1. hexagonal Nb2Mn3Ge (space group P63/mmc): MACE-MPA-0 (machine-learned potential) elastic constant C44 51.42 GPa, Poisson's ratio (Hill average) 0.334
2. tetragonal LaUAs2 (space group P4/mmm): SevenNet-0 (machine-learned potential) elastic constant C44 16.77 GPa, Poisson's ratio (Hill average) 0.303
3. rhombohedral CoCuAl5 (space group R3m): MACE-MPA-0 (machine-learned potential) elastic constant C44 38.23 GPa, Poisson's ratio (Hill average) 0.334, longitudinal speed of sound in a polycrystal 5.843 km/s, transverse speed of sound in a polycrystal 2.921 km/s, elastic Debye temperature 401.0 K
4. Y6AlSb2 (space group P-62m): PET-OMAD-S (machine-learned potential) elastic constant C44 42.50 GPa, Poisson's ratio (Hill average) 0.281, longitudinal speed of sound in a polycrystal 4.152 km/s, transverse speed of sound in a polycrystal 2.293 km/s, elastic Debye temperature 252.9 K
5. Cd2HgSTe2 (space group I-4m2): LDA elastic constant C44 18.59 GPa, Poisson's ratio (Hill average) 0.383, longitudinal speed of sound in a polycrystal 3.336 km/s, transverse speed of sound in a polycrystal 1.451 km/s, elastic Debye temperature 156.9 K
6. V2W (space group P-3m1): SevenNet-l3i5 (machine-learned potential) elastic constant C44 30.84 GPa, Poisson's ratio (Hill average) 0.419, longitudinal speed of sound in a polycrystal 4.777 km/s, transverse speed of sound in a polycrystal 1.782 km/s, elastic Debye temperature 248.2 K
7. Ti2GaC (space group R-3m): PET-MAD-S 1.6 (machine-learned potential) elastic constant C44 91.03 GPa, Poisson's ratio (Hill average) 0.212, longitudinal speed of sound in a polycrystal 7.081 km/s, transverse speed of sound in a polycrystal 4.280 km/s, elastic Debye temperature 589.7 K
8. trigonal KCaBiI6 (space group P312): PET-OMAD-S (machine-learned potential) elastic constant C44 4.27 GPa, Poisson's ratio (Hill average) 0.310, longitudinal speed of sound in a polycrystal 1.888 km/s, transverse speed of sound in a polycrystal 0.992 km/s, elastic Debye temperature 92.85 K
9. tetragonal Ti4Nb4Ir (space group I4/mmm): SevenNet-l3i5 (machine-learned potential) elastic constant C44 20.70 GPa, Poisson's ratio (Hill average) 0.449, longitudinal speed of sound in a polycrystal 4.816 km/s, transverse speed of sound in a polycrystal 1.460 km/s, elastic Debye temperature 192.5 K
10. HfAgZn (space group I4mm): PET-OMAD-S (machine-learned potential) elastic constant C44 68.68 GPa, Poisson's ratio (Hill average) 0.352
11. tetragonal ordered InP0.5Sb0.5 (space group I-42d): GAM elastic constant C44 33.30 GPa, Poisson's ratio (Hill average) 0.239, Vickers hardness (empirical estimate) 3.889 GPa, longitudinal speed of sound in a polycrystal 3.882 km/s, transverse speed of sound in a polycrystal 2.272 km/s, elastic Debye temperature 236.7 K
12. hexagonal Y3CoAl3Sn2 (space group P-62m): MACE-MPA-0 (machine-learned potential) elastic constant C44 71.71 GPa, Poisson's ratio (Hill average) 0.245, longitudinal speed of sound in a polycrystal 5.088 km/s, transverse speed of sound in a polycrystal 2.957 km/s, elastic Debye temperature 351.3 K